Computed values

| formula | space group | system | functional | δ(Sn) relative to CaSnO<sub>3</sub> or SnO<sub>2</sub> [mm/s] | Mössbauer quadrupole splitting of tin [mm/s] | V<sub>zz</sub>(Sn) [×10²¹ V/m²] | quadrupole asymmetry parameter for tin |
|---|---|---|---|---|---|---|---|
| Ca2 Pd1 Sn2 | P4/mbm | 119Sn Mössbauer parameters | DFT (r2SCAN) | 1.89 | 1.62 | -18.7 | 0.54 |